Calculated properties

MACE-MPA-0 (machine-learned potential) run on Sn2GeSiO8 [C2/m], substitutional In impurity at the Sn site, 1 in every 6 substituted finished: energy of substitution = 1.08 eV
DFT (PBEsol) run on Y3Pt4 [R-3], In substituting for Pt (site 1 of 3), 1 in 16 finished: energy of substitution = 2.08 eV
DFT (PBEsol) run on GaAlN2 [Cm], Zn substituting for Al (site 1 of 3), 1 in 9 finished: energy of substitution = 4.41 eV
DFT (PBEsol) run on fluorite-type CoSi2 [Fm-3m], substitutional Ru impurity at the Co site, 1 in every 8 substituted finished: energy of substitution = 0.99 eV